Simulation summary

* cubic molybdenum (Im$\bar{3}$m), Si_Mo–Cl_Mo defect pair, 108-site supercell, 3.01 Å apart, on lattice sites 3.15 Å apart, sharing 4 host neighbours: r2SCAN minimum Cl-Mo distance 2.54 Å, offset Δr(Cl) from the lattice site 0.33 Å
* MoSi2 (I4/mmm), interstitial Cl, another low site, Cl takes a site of Si and pushes that atom out, Cl next to 5 Mo and 5 Si, host Si displaced off the lattice sites, 0.22 Å from the nearest ideal Si site: r2SCAN minimum Cl-Mo distance 2.42 Å, minimum Cl-Si distance 2.62 Å